Simulation summary

[HSE06 (partly with r2SCAN force constants) + T-matrix] 3C-SiC, Al interstitial (Al_i), defect charge of +3 (remark: not checked against measurements; the defect's scattering is probably a little low; a charged defect's resonance can depend on the cell's size): lowest resonant phonon-scattering frequency (sharp or broad, from the scattering phase shifts) = 10 THz
[PBEsol (partly with r2SCAN force constants) + T-matrix] alpha-Al2O3, substitutional C on the Al site (C_Al), q = +1, with off-site relaxation of the carbon atom (remark: not checked against measurements; the defect's scattering is probably a little low; a charged defect's resonance can depend on the cell's size): lowest resonant phonon-scattering frequency (sharp or broad, from the scattering phase shifts) = 7.1 THz